Calculated properties

rhombohedral PbMgSSe [R3m, #160]
functional: r²SCAN
hole mass (harmonic mean over directions): 0.319 m_e

monoclinic Cd₆S₄TeSe [Cm, #8]
functional: PBEsol
hole mass (harmonic mean over directions): 0.266 m_e
shear modulus (Hill average): 16.15 GPa
Young's modulus (Hill average): 44.17 GPa
highest zone-centre vibration of the computed cell: 285.8 cm⁻¹
energy of mixing from Cd3S2Se and Cd3S2Te in the Cmc21 structure: 2.418 meV/atom
Poisson's ratio (Hill average): 0.367